crystal & symmetry & system & functional & remark & result \\
\hline
reaction Ru(CH2CHCHCH2)(PhEt)* → Ru(CH2CHCHCH2)* + PhEt* on Ru(0001) precovered with 7.5 NH per nm² & - & 1.59 nm² cell, PhEt: ethylbenzene & harmonic transition-state theory on rev-vdW-DF2 & this method missed its lab check on clean surfaces' barriers; the layer has a lower arrangement that the search missed; the saddle has no imaginary mode on a rigid slab; may be too fast, as any rise to the separated fragments isn't counted & log10(reaction probability per collision from the gas) at 300 °C, site blocking by the layer ignored 0.0 \\
(110)-oriented InP with a clean surface & - & etch step (*P)2(*PF)InF → the surface without it + InF(g) (InF leaving; once the site has reacted with 1 F2), lateral cell area of 1.47 nm² & r²SCAN+rVV10 & not checked against measurements & energy change of reaction through to fully separated products 2.78 eV \\
amorphous In-Ga mixed oxide with a molar In-to-Ga ratio of 1:5 & - & O atom (bonded to 3 In and 1 Ga; 3.36 Å from the defect) at an O vacancy (charge 0; the missing O was bonded to 1 In and 2 Ga; nearest metals In at 1.8 Å, Ga at 1.8 Å, Ga at 3.0 Å, Ga at 3.1 Å and Ga at 3.5 Å) & LAK on r²SCAN geometries & such values missed their lab check; a learned potential made the glass; the sign means little, as η is near 1 & C_Q(¹⁷O) -2.23 MHz \\
Os & P6$_{3}$/mmc & vacancy-assisted iron migration, substituting for Os, as a complex with a vacant Os site & optB86b-vdW on r²SCAN geometries & the same calculation in r2SCAN missed its lab check on differences between solutes & diffusion activation energy at the equilibrium vacancy concentration 6.04 eV; diffusion activation energy at constant vacancy concentration 2.74 eV \\
β-Si$_{3}$N$_{4}$ & P6$_{3}$/m & silicon-site phosphorus adjacent to silicon-site germanium ($\mathrm{P_{Si}}$–$\mathrm{Ge_{Si}}$), total magnetic moment 1 μB for q = 0 and 0 μB for q = -1, metastable configuration at q = -1 & HSE06 + one-dimensional multiphonon theory & one charge is never the lowest (negative U); from an extrapolated curve; other routes probably dominate; such values missed their lab check badly, and real capture can be far faster & direct nonradiative multiphonon hole capture cross section at room temperature, initial charge state -1 2.8e-23 cm²; direct nonradiative multiphonon hole capture cross section at T = 150 K, initial charge state -1 5.5e-24 cm²; direct nonradiative multiphonon hole capture cross section at T = 450 K, initial charge state -1 2.2e-22 cm²; hole trapping coefficient at room temperature via direct multiphonon emission, trap charge state -1 prior to capture 3.2e-16 cm³/s; local Arrhenius activation energy of the cross-section for capturing a hole at charge -1, near 300 K 0.11 eV \\
gas-phase ligand exchange Pt(CH3)2(cod) + SiH3N(CH3)2 → Pt(N(CH3)2)(CH3)(cod) + SiH3CH3 & - & cod: 1,5-cyclooctadiene & ωB97X-D3(BJ) & - & ΔS of reaction at 1 bar and 298 K -29.9 J/(mol K); zero-point energy difference (products minus reactants) 2.3 kJ/mol \\
the aqueous cleavage of the In-As bond of In(OH)2(H2O)-AsH2 (a cluster model of InAs) by HF & - & no further explicit waters, etchant at 1 mol/L, a path on which the metal first binds the new group & LC-ωPBE-D3(BJ)/SMD//B3LYP-D4 & this method missed its lab check; the change with temperature is unreliable; the metal has fewer neighbors than in many solids, so may react far more easily than its film; the metal may hold too few waters; ωB97M-V's barriers on metals are below measured ones & per-bond log10 TST rate (rate in s⁻¹) for 1 M etchant at T = 80 °C -2.0 \\
hexagonal ZnO (P63mc) with Bi substituting for 6.25% of the Zn atoms (2.6×10²¹ cm⁻³) & - & periodic dopants in the neutral charge state, lattice vectors of the r2SCAN-relaxed undoped host, spin-orbit effects omitted & r2SCAN & the same calculation in HSE06 missed its lab check & Drude effective mass in the c direction of the dopant-free host with the same number of electrons in rigid bands 0.570 m_0; m$_{opt}$,⊥c (undoped host, RBA, matched electron concentration) 0.592 m_0 \\
(2×1)-reconstructed Si(100) surface with each dimer capped by one NH$_{2}$ and one H and all NH$_{2}$ on the same side of the row & - & band of the Si-N stretch of NH2 bonded to Si (4 modes per cell) at the reacting site before the step N-H* + MoO2Cl2 → N-MoO2Cl* + HCl, lateral cell size 1.2 nm² & PBEsol & not checked against measurements & infrared intensity I$_{⊥}$ (per cell, field perpendicular to the surface plane) 41 km/mol \\
aqueous [Cu(NH3)(H2O)5]³⁺ & - & octahedral, triplet & B3LYP-D4/C-PCM with no outer waters & - & O–H distance for the bond involving the most positive hydrogen atom 0.977 angstrom; zero-point vibrational energy 438.8 kJ/mol; number of atoms coordinated to Cu 6 \\
clean (111) surface of iridium & - & O atom (bonded to W, and to Ir of the surface) of intact adsorbed WOCl4, adsorbate coverage of 0.98 per nm² & RPBE ΔSCF on r²SCAN+rVV10 geometries & not checked against measurements; partly dissociated, with a bond stretched by over 18%; at best metastable, as a reacted form is lower & O 1s binding energy shift relative to O bonded to W in gas-phase WOCl$_{4}$ (work function of the adsorbate-free surface added) -3.02 eV \\
anatase TiO$_{2}$ (101) (bulk I41/amd, free-standing slab, 6 cation layers) & - & dopants in the second cation layer: 1 Zr for Ti in a bare 2×1 cell of 39 Å² & r²SCAN on r²SCAN+rVV10 geometries & not checked against measurements & solution energy (taking up monoclinic ZrO2 and giving off rutile TiO2) 0.562 eV per Zr; doping-induced shift of the dopant-side vacuum level relative to the far-side vacuum level 0.09 eV \\
α-cristobalite SiO$_{2}$(101) surface with 4.9 single silanol groups per nm² & - & band of the N-C stretch of CH3 bonded to N (one mode per cell) at the reacting site after the step O-HfCl3* + MeNH2 → O-HfCl2(NHMe)* + HCl (earlier: HfCl4 binds at O-H and loses Cl as HCl), lateral cell size 1.6 nm² & PBEsol & not checked against measurements; another conformer than in r2SCAN+rVV10; the product may have lower forms; rough, from few k-points & in-plane infrared intensity I$_{x}$ + I$_{y}$ per cell 32 km/mol \\
the reaction Cu(CH3CH(CH3)NC(CH3)NC(CH3)CH3)* → Cu* + CH3CH(CH3)NC(CH3)NC(CH3)CH3* on Al/Cu-terminated θ-CuAl2(101) & - & - & r²SCAN+rVV10//rev-vdW-DF2 & this method puts whole depositions too far uphill & surface reaction energy ΔE, each adsorbate in its own cell -0.42 eV \\
amorphous mixed oxide of indium, gallium and zinc in the atomic proportions 2:1:3 & - & O atom (bonded to 1 In and 3 Zn; 1.91 Å from the defect) at interstitial H (charge +1; as a hydroxyl; nearest metals Zn at 2.4 Å, Zn at 2.4 Å, In at 2.5 Å, In at 2.6 Å and In at 2.7 Å) & HSE06 on r²SCAN geometries & such values missed their lab check; a learned potential made the glass & C_Q(¹⁷O) -3.72 MHz \\
AuAl$_{2}$ & Fm$\bar{3}$m & aluminum-site scandium ($\mathrm{Sc_{Al}}$), chemical-potential range limited by precipitation of the pure elements or by vacancies forming spontaneously, without other compounds as competing phases & r2SCAN & not checked against measurements & dissolution energy of Sc from bulk Sc (Au-rich) -0.90 eV; dissolution energy of Sc from bulk Sc (Al-rich) -0.17 eV \\
unsupported ultrathin film of rutile-phase GeO$_{2}$ (P42/mnm) consisting of 4 cation planes parallel to (110) & - & 2×1 in-plane cell, uptake of 2 NH$_{3}$ per face per 36 Å² & one-shot HSE06 on r²SCAN+rVV10 orbitals and geometries & this method missed its lab check; sensitive to the arrangement of H; the k-mesh can miss a band edge & ionization energy from the bulk VBM averaged over both surfaces 6.77 eV \\
amorphous Ga-Zn oxide (Ga:Zn = 1:1) & - & O atom (bonded to 2 Ga and 2 Zn at 1.86 to 2.28 Å), defect-free, quenched sample 5 & HSE06 on r²SCAN geometries & such values missed their lab check; a learned potential made the glass; the sign means little, as η is near 1 & C_Q(¹⁷O) 3.68 MHz \\
transition state of the gas-phase reaction Hf(N(CH3)2)3Cp + HOSiH2OSiH2OH → Hf(OSiH2OSiH2OH)(N(CH3)2)2Cp + HN(CH3)2 & - & singlet path; path: direct proton transfer from the second OH; second reactant: a molecular model of a pair of neighbouring silanols; surface modeled: silica & ωB97X-D3(BJ) & - & breaking Hf–N bond length 2.14 angstrom; Mayer bond order of the breaking Hf–N bond 0.81; H-O distance (shorter breaking bond) 0.99 Å; H-O Mayer bond order (shorter breaking bond) 0.84; H-O distance (longer breaking bond) 1.02 Å; H-O Mayer bond order (longer breaking bond) 0.75 \\
single indium adatom at a close-packed step of Al(100) & - & - & PBEsol & the same calculation in r2SCAN+rVV10 missed its lab check on barriers & migration barrier on the upper terrace, by hopping 0.300 eV; edge-diffusion activation barrier at the lower step edge (hop mechanism) 0.146 eV; E$_{hop}$ for descent over the step (from the upper edge) 0.559 eV; Ehrlich–Schwöbel barrier via hopping (saddle-point energy at the step minus that on the terrace) 0.223 eV; step-descent barrier by exchange, from the upper step edge 0.687 eV; E$_{ES}$ (exchange), descent saddle relative to terrace saddle 0.351 eV \\
aqueous conversion of [Co(NH3)4(H2O)2]²⁺ (octahedral, quartet) to [Co(NH3)4(H2O)2]²⁺ (octahedral, doublet) & - & - & ωB97M-V/SMD//B3LYP-D4 with 12 explicit outer waters and a learned potential's vibrations & not checked against measurements; unsure by about 10 kJ/mol & standard-state Gibbs free energy change (25 °C) 31.0 kJ/mol \\
MgZnSe$_{2}$ & P$\bar{4}$m2 & oxygen at an interstitial site ($\mathrm{O_{i}}$), atomically ordered alloy & DD-RSH-CAM & a lower state may be missing; this method missed its lab check & highest stable charge q 1 e; lowest stable defect charge state -2 e \\
amorphous mixed oxide of indium, gallium and zinc in the atomic proportions 5:1:3 & - & In atom (neighbours O at 2.07, 2.10, 2.12, 2.15 and 2.29 Å; nearest metal In at 3.21 Å; 3.31 Å from the defect) at an O vacancy with one H 2.4 Å away (charge 0; as H on metal; the missing O was bonded to 2 In, 1 Ga and 1 Zn; the metals nearest to the vacant site are In at 2.0 Å, In at 2.0 Å, In at 2.6 Å, In at 3.3 Å and Ga at 3.5 Å) & r2SCAN & a learned potential made the glass; the structure isn't a minimum in HSE06; it may ionize in a larger cell; this form is never the stable one in HSE06 & s-like net spin within the atom's PAW radius 0.006 electrons; spin-up minus spin-down p occupancy of the atom's PAW sphere 0.001 electrons; atomic d spin population ρ$_{d}$ within the PAW radius 0.000 electrons \\
Ge(100)-(2×1) passivated with one Cl per dimer atom (two per dimer) & - & etch step (*Ge)GeCl3 + F(g) → *Ge• + GeCl3F(g) (F• breaking the last Ge-Ge back bond; once the site has reacted with 2 Cl2), lateral cell area of 1.28 nm² & HSE06-D3(BJ)//r²SCAN+rVV10 with a CCSD(T) cluster correction & not checked against measurements; includes the strain of a crowded layer & energy of adsorption before the reaction step (negative if bound) -0.10 eV \\